Computed values

Sr2Ag (space group Pnnm) (P = 2 GPa) was studied in GGA-PBEsol, where its mean density of states in a window of roughly ±0.2 eV centred on EF equals 0.704 states/eV per atom.